Simulation summary

Formula; Space group; Case; Method; Remark; Result
InGaZnO4; P2/m; Hf on In's site next to a vacancy of Ga, Ga and Zn ordered in rows, charge -2, on the In site with 6 O at 2.15 to 2.21 Å; r²SCAN; -; "Bader atomic charge at a single Ga site (distance to defect centre: 4.4 Å) 1.93 e; Bader atomic charge at a single Zn site (distance to defect centre: 4.4 Å) 1.35 e; Bader atomic charge at a single O site (distance to defect centre: 5.5 Å) -1.31 e"
β-Ga2O3; C2/m; interstitial C, charge +4, atom: Ga with 6 O at 1.84 to 2.36 Å, 2.6 Å from the defect; r²SCAN; -; "QTAIM atomic charge of Ga in the ground state 1.96 e; change in Ga Bader charge relative to the perfect crystal -0.04 e"
zinc blende GaAs; F-43m, #216; substitutional boron impurity at the gallium site next to an arsenic-site vacancy, charge +1, atom: Ga with 3 As at 2.50 to 2.62 Å and 1 Ga at 2.90 Å, 2.0 Å from the defect; r²SCAN; the vacancy's electrons may be shared out unevenly; "QTAIM atomic charge of Ga in the ground state 0.45 e; change in Ga Bader charge relative to the perfect crystal -0.22 e"
single gallium adatom on suspended monolayer WS2 (1H polytype) without defects; -; where it lands; r2SCAN+rVV10; -; "Bader partial charge of gallium 0.68 e; shortest Ga-S distance 2.66 angstrom; shortest Ga-W distance 3.44 angstrom"